Calculated properties

HSE06 with 15% exact exchange run on V8Al2YNa2CsSi14O46 [P1], share: 15 finished: HSE06 gap at a Fock exchange fraction of 15% = 0.95 eV